DFT-r2SCAN predicts that B4SbP3 (P-43m) has a mixing enthalpy with respect to F-43m BSb and F-43m BP of 124.3 meV/atom.